Simulation summary

Q: What does DFT (r2SCAN) give for Rb2ZrH6 in Ama2?
A: The size of the Zr NMR quadrupolar coupling C_Q is 23.1 MHz and the highest nuclear quadrupole resonance frequency of zirconium is 6.15 MHz.